DFT results

Q: What does v2-sregTM give for Ni1 Ru1 Y2 (#123) (remark: doubtful)?
A: The density of states within about 0.2 eV of the Fermi energy is 0.468 states/eV per atom and the ⟨vF⟩ is 4.243 10⁵ m/s.

Q: What does DFT-HSE06 give for a film with its surfaces parallel to the (10-11) planes of Co2 Ni2 Pt1 (about 9 Å thick, orientation given in the ordered crystal's axes, with palladium in place of the outermost cobalt)?
A: The density of states within about 0.2 eV of the Fermi energy is 0.306 states/eV per atom, the spin polarization around the Fermi energy is -9.16 % and the largest single-site spin moment (m_max) is 2.195 Bohr magnetons.

Task: estimate the N12 result for the Au1 Pd1 Sb1 Sn1 (11-20) surface (#156) (thickness t = 6.3 Å).
Answer: density of states within about 0.2 eV of the Fermi energy 0.569 states/eV per atom

Task: estimate the DFT-r2SCAN result for the Ga2 Hf1 (100) surface (#65) (thickness t = 3.9 Å).
Answer: density of states within about 0.2 eV of the Fermi energy 0.681 states/eV per atom

Task: estimate the DFT-HSE06 result for Ag1 Hf1 Zn1 (#187).
Answer: density of states within about 0.2 eV of the Fermi energy 0.455 states/eV per atom and ⟨vF⟩ 5.769 10⁵ m/s

Q: What does DFT-HSE06 give for LaPdAuSn2 (P4/nmm)?
A: The density of states within about 0.2 eV of the Fermi energy is 0.328 states/eV per atom.

Q: What does DFT-r2SCAN give for the Mo1 Pt4 Rh4 (110) surface (#139) (thickness t = 11.5 Å)?
A: The density of states within about 0.2 eV of the Fermi energy is 0.987 states/eV per atom.

Task: estimate the DFT-r2SCAN result for the (010) surface of Pd3Te2 (Ibam) (21.9 Å film).
Answer: density of states within about 0.2 eV of the Fermi energy 0.591 states/eV per atom

Q: What does HSE06+D3(BJ) give for a freestanding sheet of Hf1 Nb2 Te6 (#12) (number of layers: 2)?
A: The density of states within about 0.2 eV of the Fermi energy is 0.453 states/eV per atom.

Task: estimate the DFT-r2SCAN result for the Ca1 Ga2 Pt1 (001) surface (#63) (thickness t = 13.8 Å) (remark: doubtful).
Answer: density of states within about 0.2 eV of the Fermi energy 0.449 states/eV per atom

Q: What does DFT-r2SCAN give for the N5 Ti2 V1 Zr2 (110) surface (#107) (thickness t = 8.7 Å)?
A: The density of states within about 0.2 eV of the Fermi energy is 0.380 states/eV per atom.

Q: What does DFT-r2SCAN give for the Ni1 Rh3 (100) surface (#139) (thickness t = 5.6 Å)?
A: The density of states within about 0.2 eV of the Fermi energy is 1.462 states/eV per atom, the spin polarization around the Fermi energy is -4.53 % and the largest single-site spin moment (m_max) is 1.029 Bohr magnetons.